When a (100) slab of CaHOF (Pmn2_1) (5.3 Å thick layer) is calculated with GGA-PBEsol, the surface energy per unit area is 0.9 J/m^2.
We ran vdW-DF-cx on a (100) slab of ordered YSc1.5Ga0.5N3 (C2/m) (20.6 Å thick layer) (remark: doubtful: it includes the strain energy of another functional's geometry) and found that its surface energy per unit area is 1.2 J/m^2.
When the (110) surface of Zr5Mo (P4/mmm) (9.3 Å film) is calculated with HSE06 hybrid DFT (remark: doubtful: it includes the strain energy of another functional's geometry), the surface energy per unit area is 1.5 J/m^2.
When a (101) slab of Pd5AgZn4 (P4/mmm) (11.4 Å thick layer) is calculated with r²SCAN+rVV10, the surface energy per unit area is 2.0 J/m^2.
We ran EAM (force field) on a (110) slab of Ta5Cu (C2/m) (12.8 Å thick layer) and found that its surface energy per unit area is 2.4 J/m^2.
When a (11-20) slab of VZrCN (R-3m) (7.7 Å thick layer) is calculated with vdW-DF3-opt1 (remark: doubtful: it includes the strain energy of another functional's geometry), the surface energy per unit area is 2.7 J/m^2.
When a (100) slab of FePtCu (Imm2) (6.7 Å thick layer) is calculated with PET-OMat-S (machine-learned potential), the surface energy per unit area is 2.0 J/m^2.
When a (010) slab of ordered Ga0.2Al0.8As0.4Sb0.6 (Cm) (4.2 Å thick layer) is calculated with MACE-MPA-0 (machine-learned potential), the surface energy per unit area is 0.5 J/m^2.
When a (110) slab of YCuSi3 (P2/m) (8.4 Å thick layer) is calculated with HSE06 hybrid DFT (remark: doubtful: it includes the strain energy of another functional's geometry), the surface energy per unit area is 1.0 J/m^2.
When a (110) slab of PdAg8 (I4/mmm) (12.1 Å thick layer) is calculated with r²SCAN+SOC (remark: doubtful: it includes the strain energy of another functional's geometry), the surface energy per unit area is 1.0 J/m^2.
We ran PET-MAD-S 1.6 (machine-learned potential) on a (100) slab of BaCuSnSb (Cmcm) (11.8 Å thick layer) and found that its surface energy per unit area is 0.7 J/m^2.
We ran TM on a (110) slab of NaO3 (Imm2) (13.4 Å thick layer) (remark: doubtful: it includes the strain energy of another functional's geometry) and found that its surface energy per unit area is 0.2 J/m^2.
When a (11-20) slab of HgSbAs (P3m1) (4.0 Å thick layer) is calculated with BEEF-vdW (remark: doubtful: it includes the strain energy of another functional's geometry), the surface energy per unit area is 0.2 J/m^2.
When a (100) slab of LaRhGa (P4/nmm) (10.7 Å thick layer) is calculated with r²SCAN+D3(BJ)+SOC, the surface energy per unit area is 1.3 J/m^2.
We ran r²SCAN+SOC on a (010) slab of SrCaHgAs2 (Cmc2_1) (17.0 Å thick layer) (remark: doubtful: it includes the strain energy of another functional's geometry) and found that its surface energy per unit area is 0.8 J/m^2.
When a (001) slab of BaPd4B (Pnma) (6.0 Å thick layer) is calculated with r2SCAN meta-GGA, the surface energy per unit area is 1.0 J/m^2.
We ran SevenNet-l3i5 (machine-learned potential) on a (010) slab of La6PAs5 (C2/m) (19.4 Å thick layer) and found that its surface energy per unit area is 1.0 J/m^2.
We ran SevenNet-0 (machine-learned potential) on a (010) slab of WSi2C3 (Imm2) (14.3 Å thick layer) and found that its surface energy per unit area is 1.6 J/m^2.
When a (11-20) slab of ordered W0.5Mo0.5AlN2 (P3m1) (6.0 Å thick layer) is calculated with PET-MAD-S 1.6 (machine-learned potential), the surface energy per unit area is 1.7 J/m^2.
We ran GGA-PBEsol on a (11-20) slab of RbLaS2 (R-3m) (4.3 Å thick layer) and found that its surface energy per unit area is 0.5 J/m^2.
When the (010) surface of NbCrTe5 (P21/m) (9.6 Å film) is calculated with TM (remark: doubtful: it includes the strain energy of another functional's geometry), the surface energy per unit area is 0.8 J/m^2.
When a (010) slab of ZrRhGe (Pnma) (8.0 Å thick layer) is calculated with OFR2 (remark: doubtful: it includes the strain energy of another functional's geometry), the surface energy per unit area is 2.2 J/m^2.
We ran DFT-LDA on a (0001) slab of RhPd3As8 (R-3) (3.5 Å thick layer) (remark: doubtful: it includes the strain energy of another functional's geometry) and found that its surface energy per unit area is 0.9 J/m^2.
When a (010) slab of ordered Sc0.6Ga0.4N (Immm) (6.7 Å thick layer) is calculated with MACE-MPA-0 (machine-learned potential), the surface energy per unit area is 1.0 J/m^2.